DFT results

* aluminium phosphide (AlP) (F$\bar{4}$3m), interstitial hydrogen at an intrinsic stacking fault on the (111) plane, charge +1: r2SCAN (remark: not checked against measurements; the reference site may not be converged) minimum segregation energy over sites in the planar fault, for the side of the polar fault on which the defect has the lower energy, negative if bound to the fault -0.061 eV, minimum segregation energy over sites near the planar fault, for the side of the polar fault on which the defect has the lower energy, negative if bound to the fault -0.071 eV
* wurtzite AlN alloyed with Ca and Ti at 12.5% and 12.5% of the cation sites, respectively, stress-free, one quasi-random Al36Ca6Ti6N48 cell: r²SCAN+rVV10 (remark: this method missed its lab check) ε∞ (E ⊥ c) 4.94, optical dielectric constant along the c-axis 5.20
* the gas-phase protolysis MoO2Cl2 + HCOOH → MoO2(HCOO)Cl + HCl: PBE0-D3(BJ)//ωB97X-D3(BJ) (remark: the same calculation in ωB97M-V missed its lab check on activation energies; the saddle lies below the separated products) 298 K activation enthalpy for the singlet channel measured from the separated-reactant asymptote 22.3 kJ mol⁻¹
* fivefold site on the (100) surface of ScF$_3$, ligand transfer F* + AlCl(CH3)2 → CH3* + AlFCl(CH3), which hands CH3 to a top Sc atom (originally bonded to 5 F), 1.62 nm² cell: ωB97M-V//r²SCAN+rVV10 (remark: not checked against measurements; the product has a lower form) energy of reaction between the separated reactants and the separated products 1.28 eV, energy change on desorption of the gaseous product 3.11 eV
* non-crystalline InGaZnO$_4$ formed by cooling at 270 kelvin per picosecond, Ga atom (bonded to 4 O at 1.81 to 1.86 Å), defect-free, quenched sample 7: r²SCAN with semicore states (remark: such values missed their lab check; a learned potential made the glass) C_Q (e²qQ/h) of ⁷¹Ga 13.3 MHz
* Zr$_5$Si$_4$ (P4$_1$2$_1$2): optB88-vdW//rev-vdW-DF2 heat of formation at 298 K from harmonic phonons -0.853 eV per atom
* the gas-phase reaction Ti(OEt)4 → Ti(OH)(OEt)3 + C2H4: transition-state theory on PBE0-D3(BJ) (remark: not checked against measurements) decadic logarithm of k∞ in s⁻¹ at a temperature of 200 °C -15.9, decadic logarithm of k∞ in s⁻¹ at a temperature of 300 °C -10.8, decadic logarithm of k∞ in s⁻¹ at a temperature of 400 °C -7.1
* CH$_3$CHNCH$_3$ adsorbate on the Al/Ni-terminated NiAl(110) facet: detailed balance with unit sticking on rev-vdW-DF2 (remark: this method missed its lab check on binding energies) base-10 logarithm of the desorption rate constant in s⁻¹ at 200 °C 6.7, base-10 logarithm of the desorption rate constant in s⁻¹ at 300 °C 8.2, base-10 logarithm of the desorption rate constant in s⁻¹ at 400 °C 9.3
* amorphous phase of In-Ga-Zn-O with 2:1:2 cation stoichiometry, O atom (bonded to 1 In and 2 Zn; to 1 In and 3 Zn without the defect; 2.96 Å from the defect) at an O vacancy (charge +2; the missing O was bonded to 1 In and 3 Zn; nearest metals Zn at 1.8 Å, Zn at 2.7 Å, In at 3.1 Å, Zn at 3.5 Å and Ga at 3.6 Å): LAK on r²SCAN geometries (remark: such values missed their lab check; a learned potential made the glass; includes a lasting rearrangement of the glass) ¹⁷O quadrupolar coupling constant C_Q 4.10 MHz
* α-gallia, Bi atom occupying a Ga lattice site: r2SCAN unpaired-electron count n$_{unp}$ at a net charge of +2 0.0, unpaired-electron count n$_{unp}$ at a net charge of +1 1, unpaired-electron count n$_{unp}$ at a net charge of 0 0.0, local magnetic moment on the Bi atom in charge state +1, within its PAW sphere 0.14 μB
* BH$_3$* → BH$_2$* + H* on Mo(110) precovered with 6.2 Br/nm², 1.12 nm² cell: harmonic transition-state theory on r²SCAN+rVV10//rev-vdW-DF2 (remark: the same calculation in rev-vdW-DF2 missed its lab check on clean surfaces' barriers) 200 °C forward rate constant, log10(k/s⁻¹) 13.0, 300 °C forward rate constant, log10(k/s⁻¹) 13.1, 400 °C forward rate constant, log10(k/s⁻¹) 13.1, 300 °C reverse rate constant per site at unit coverages, log10(k/s⁻¹) 9.1
* amorphous phase of In-Ga-Zn-O with 1:2:1 cation stoichiometry, Ga atom (bonded to 4 O; 3.87 Å from the defect) at an O vacancy (charge 0; the missing O was bonded to 1 In and 2 Ga; nearest metals Ga at 1.4 Å, In at 1.7 Å, Ga at 2.9 Å, Zn at 3.3 Å and Ga at 3.4 Å): LAK on r²SCAN geometries (remark: such values missed their lab check; a learned potential made the glass) C_Q (e²qQ/h) of ⁷¹Ga -35.8 MHz
* SiH3SiH2 adsorbed on Si-terminated CoSi2(111): rev-vdW-DF2 (remark: a bond is so stretched that an adsorbate may be little more than its pieces) closest Si(ads)–Co(surf) contact 2.32 Å, shortest Si(adsorbate)–Si(surface) bond length 2.46 Å, closest H(ads)–Co(surf) contact 1.57 Å, closest H(ads)–Si(surf) contact 1.78 Å, intra-adsorbate Si–H bond length 1.50 Å, intra-adsorbate Si–Si bond length 2.53 Å
* amorphous Al$_2$O$_3$ with 7.2×10¹⁴ OH/cm², reaction C5H7O2* + H2 → Hacac + H* at a full inhibitor layer of acetylacetone (enol) (bound by Hacac + OH* → C5H7O2* + H2O; 3.6 per nm²), 1.11 nm² cell: r²SCAN+rVV10 (remark: one patch of a glass that a learned potential made; the slab has a lower form) d$_{TS}$(H–O) of the bond formed in the reaction 0.99 Å, d$_{TS}$(H–Al) of the bond formed in the reaction 1.62 Å, transition-state distance of the cleaved H-H bond 1.71 Å, smallest of the 3 scissile oxygen–aluminum bond distances at the transition state 1.95 Å, longest oxygen–aluminum distance in the transition state among the 3 such bonds broken in the reaction 3.41 Å, lower limit on the imaginary-mode wavenumber at the TS 160 cm-1
* clean platinum (111) surface, reaction Hf(NMe2)4 → Hf(NMe2)3* + NMe2* (Hf(NMe2)4 = tetrakis(dimethylamido)hafnium) at a full inhibitor layer of trimethoxy(propyl)silane (bound by Si(nPr)(OMe)3 → SiC6H15O3* + ½ H2; 1.8 per nm²), 1.67 nm² cell, gas at 10 Pa: transition-state theory on rev-vdW-DF2//r²SCAN+rVV10 (remark: not checked against measurements; an unconfirmed saddle; with estimated vibrations) log10 k$_{fwd}$ (k$_{fwd}$ in s⁻¹, adsorbed reactant) at 250 °C 0.8
* ZnO (P63mc) with Ge on 1.39% of the Zn sites (5.9×10²⁰ cm⁻³), periodic array of neutral dopants, at the undoped r2SCAN lattice, no spin-orbit coupling: LAK on r²SCAN geometries (remark: not checked against measurements) E$_V$(doped) − E$_V$(undoped) with the host cores aligned -0.017 eV, valence-band-edge spectral weight after doping 94 %, Ge character at the top of the valence band 0.0 %, energy shift of the bottom of the conduction band on doping, with the cores of the host atoms lined up -0.107 eV, remaining spectral weight at the bottom of the conduction band 96 %, Ge contribution to the conduction band minimum 2.1 %
* heavily doped InGaZnO$_4$ (R3m) in which 1.4×10²¹ zirconium atoms per cm³ replace 11.1% of the zinc atoms, crystal with Ga and Zn in separate layers, periodic array of neutral dopants, at the undoped r2SCAN lattice, no spin-orbit coupling: LAK on r²SCAN geometries (remark: the same calculation in HSE06 missed its lab check) Fermi energy E$_F$ above the valence-band maximum (VBM) 3.950 eV, increase in the optical gap ΔE$_g$,opt 1.975 eV, electron optical effective mass 0.631 m_0, intraband plasma frequency 2.44 eV
* gaseous IrOBr2⁺, singlet, cation of: dibromooxoiridium: ωB97M-V//ωB97X-D3(BJ) E$_{el}$(S = 1) − E$_{el}$(S = 0) 0.17 eV
* homogeneous gas-phase protolytic reaction between HfF$_4$ and HCOOH producing Hf(HCOO)F$_3$ and HF: transition-state theory with Eckart tunneling on PW6B95-D3(BJ)//ωB97X-D3(BJ) (remark: the same calculation in ωB97M-V missed its lab check on rates; overstated, as the saddle lies below the reactants) log₁₀ of the rate coefficient in cm³ molecule⁻¹ s⁻¹ at 100 °C in the high-pressure limit -12.9, log₁₀ of the rate coefficient in cm³ molecule⁻¹ s⁻¹ at 200 °C in the high-pressure limit -13.2, log₁₀ of the rate coefficient in cm³ molecule⁻¹ s⁻¹ at 300 °C in the high-pressure limit -13.3, log₁₀ of the rate coefficient in cm³ molecule⁻¹ s⁻¹ at 400 °C in the high-pressure limit -13.3
* hydroxylated monoclinic ZrO$_2$(001) surface with a bridging OH density of 7.5 nm⁻², reaction O-HfCl3* + H2O → O-HfCl2(OH)* + HCl (co-reactant's ligand exchange; following O-H* + HfCl4 → O-HfCl3* + HCl; the grafted Hf is bonded to two O and one OH of the surface), 1.07 nm² cell: r²SCAN+rVV10 (remark: not checked against measurements) adsorption energy prior to reaction, negative for binding -1.28 eV
* interstitial oxygen in amorphous indium gallium zinc oxide (In:Ga:Zn = 4:1:1), at a site where it rests at charge 0 as a peroxide ion, with O bonded to In at 2.16 Å, In at 2.18 Å, and O bonded to Zn at 2.07 Å, In at 2.32 Å, In at 2.40 Å, Fermi level at the conduction band minimum, against ½O2: HISS (remark: a learned potential made the glass; not checked against measurements, and a related check on crystals missed; a single hole may be bound too weakly; one site in one model) ΔE$_f$ (charge -1) -0.30 eV
* gas-phase reaction GaCl2(NEt2) → GaHCl2 + EtN=CHMe: transition-state theory on ωB97M(2)//PBE0-D3(BJ) (remark: not checked against measurements) decadic logarithm of k∞ in s⁻¹ at a temperature of 200 °C -5.2, decadic logarithm of k∞ in s⁻¹ at a temperature of 300 °C -2.0, decadic logarithm of k∞ in s⁻¹ at a temperature of 400 °C 0.3
* the gas-phase reaction WHCl4 → WCl3 + HCl: ωB97M(2)//PBE0-D3(BJ) (remark: not checked against measurements) 298 K reaction enthalpy 131.9 kJ mol⁻¹
* α-quartz silicon dioxide, interstitial B atom, charge -1, C1 symmetry, local vibrational mode: the highest of 2, mainly a stretch of O-B: r2SCAN (remark: its lab check passed, but had no case like this) harmonic frequency 1462 cm-1, ω$_{harm}$ (defect B: ¹¹B → ¹⁰B) 1501 cm-1, harmonic LVM frequency with one ¹⁶O located 1.31 Å from the defect B replaced by ¹⁸O 1428 cm-1